We ran HSEsol on tetragonal Li₂BaAs₂ (I4/mmm, tetragonal) and found that its computed least direct gap is 0.94 eV, its density is 4.69 g/cm³ and its energy above competing phases is -39 meV/atom. We ran DFT (r2SCAN) on hexagonal Li₂Cu₂ZnTe₃ (P6₃mc, hexagonal) and found that its computed least direct gap is 0.91 eV. When trigonal CuRhP₂S₆ (P-31c, trigonal) is calculated with r2SCAN+rVV10, the computed least direct gap is 0.83 eV. When TlLuHgSe3 (P-1) is calculated with hybrid DFT (HSE06), the computed least direct gap is 2.31 eV. We ran hybrid DFT (HSE06) on tetragonal RbLiS (P4/nmm, tetragonal) and found that its computed least direct gap is 4.03 eV. When hexagonal As₂S₃ (P6₃cm, hexagonal) is calculated with hybrid DFT (HSE06), the computed least direct gap is 2.32 eV. Measurements on As2S3 (phase not stated) find a smallest direct gap of 2.9 eV (single crystal, optical absorption and reflectivity). We ran r2SCAN+U on triclinic MnTcI₃Br₃ (P1, triclinic) and found that its computed least direct gap is 1.20 eV. When LiCrVO4 (P2/m) is calculated with r2SCAN+U, the computed least direct gap is 1.30 eV.